Simulation summary

Formula; Case; Method; Remark; Result
isolated slab with 6 metal-atom layers built from bulk P21/c ZrO2 in the (001) orientation; 1 H2O adsorbed on each surface per 27 Å² cell; r2SCAN on r2SCAN+rVV10 geometries; "not checked against measurements; sensitive to the arrangement of H"; absolute vacuum-level difference between the two surfaces 0.00 eV
substrate-free Hf0.5Zr0.5O2 film 8 cation layers thick, cut parallel to the (110) plane of the tetragonal P42/nmc crystal; indices defined for lattice constants 3.6, 3.6, 5.2 Å, hafnium and zirconium occupying alternate planes, double-sided adsorption with 2 H2O per side in a 26 Å² cell; HSE06 on r2SCAN+rVV10 geometries; "not checked against measurements; it may have no barrier to the lower form; sensitive to the arrangement of H; only metastable"; "absolute vacuum-level difference between the two surfaces 0.00 eV; ionisation potential shift relative to the clean slab (measured from the bulk valence band maximum, averaged over the two faces) -1.97 eV"
isolated slab with 8 metal-atom layers built from bulk P21/c HfO2 in the (-101) orientation; 2 H2O adsorbed on each surface per 35 Å² cell; LDA on r2SCAN+rVV10 geometries; "not checked against measurements; sensitive to the arrangement of H"; absolute vacuum-level difference between the two surfaces 0.00 eV